formula  system  theory  remark  breaking Mo-F bond distance at the TS [Å]  transition-state imaginary-mode wavenumber with immobile slab atoms, sign dropped [cm-1]  transition-state net Bader charge of the adsorbate [e]  ZPE(TS) − ZPE(reactant state) [eV]
the reaction MoF5* → MoF4* + F* on Si-terminated Mo3Si(110) precovered with 8.9 Si per nm²  1.35 nm² cell  rev-vdW-DF2  -  2.97  74  -1.63  -0.01
decomposition of MoF6* to MoF5* + F* over silicon-terminated tetragonal MoSi2(112) with preadsorbed chlorine (6.5 atoms/nm²)  periodic surface cell of 1.24 square nanometres  rev-vdW-DF2  the surface itself rearranges; the layer rearranges into a higher form than its reference, and a lower one may exist; may include a further rebuilding of the surface  2.91  40  -1.05  0.00